Simulation summary

silicon (001) (clean, 2x1 reconstruction), band of the Ge-Si stretch of SiH2 bonded to Cl and Ge (one mode per cell) at the reacting site after the step SiH3Cl(g) → SiH2Cl* + H* (at neighbouring atoms of two dimers in one row (bare Si and bare Ge)), simulation cell of 2.4 nm² by DFT (PBEsol) (remark: the product may have lower forms) -> mean internuclear distance r of the bonds taking part in the stretch 2.372 Å
hydroxylated α-cristobalite SiO2(101) (single silanols, 4.9 OH/nm²), band of the O-H stretch of hydrogen-bonded OH bonded to Si (2 modes per cell) at the reacting site before the step B-O-H* + HfCl4 → B-O-HfCl3* + HCl (earlier: BCl3 binds at O-H and loses Cl as HCl, then H2O replaces the grafted group's Cl with OH, releasing HCl (twice)), simulation cell of 1.6 nm² by rev-vdW-DF2 -> mean internuclear distance r of the bonds taking part in the stretch 0.983 Å
uncovered (110) face of molybdenum, band of the C-H stretch of CH3 bonded to Ga and Mo (the higher in wavenumber of 2 such; one mode per cell) at the reacting site after the step GaMe3 → GaMe2* + Me*, simulation cell of 1.1 nm² by r2SCAN+rVV10 (remark: the product may have lower forms) -> mean internuclear distance r of the bonds taking part in the stretch 1.094 Å, Cartesian harmonic force constant k coupling the two atoms along their bond 30.3 eV/Å²
β-Si3N4(0001) surface terminated with 6.0 NH2 and 6.0 NH per nm², band of the antisymmetric N-H stretch of NH2 bonded to Hf (3 modes per cell) at the reacting site before the step N-H* + N-Hf(NH2)3* → (N)2Hf(NH2)2* + NH3 (earlier: HfCl4 binds at N-H and loses Cl as HCl, then NH3 replaces the grafted group's Cl with NH2, releasing HCl (three times)), simulation cell of 1.5 nm² by DFT (PBEsol) -> mean internuclear distance r of the bonds taking part in the stretch 1.023 Å
amorphous InGaZnO4 surface carrying 6.9 × 10¹⁴ OH/cm², band of the O-H stretch of weakly hydrogen-bonded OH bonded to two Zn (one mode per cell) at the reacting site after the step O-H* + O-MoO2Cl* → (O)2MoO2* + HCl (earlier: MoO2Cl2 binds at O-H and loses Cl as HCl), simulation cell of 1.2 nm² by DFT (PBEsol) (remark: one small patch, and a learned potential made the glass; the product may have lower forms) -> mean internuclear distance r of the bonds taking part in the stretch 0.975 Å
hydroxylated α-Al2O3(0001) slab bearing 15.3 bridging OH per square nanometer of surface, band of the antisymmetric Si-C stretch of CH3 bonded to Si (mixed with the Al-O stretch of OH bonded to two Al; rock of CH3 bonded to Si; 2 modes per cell) at the reacting site before the step O-SiMe3* + AlMe3 → O-AlMe2* + SiMe4 (earlier: SiMe3(NMe2) binds at O-H and loses NMe2 as HNMe2), simulation cell of 1.4 nm² by r2SCAN+rVV10 -> mean internuclear distance r of the bonds taking part in the stretch 1.881 Å, Cartesian harmonic force constant k coupling the two atoms along their bond 13.8 eV/Å², participation of the named motion in the band 45 %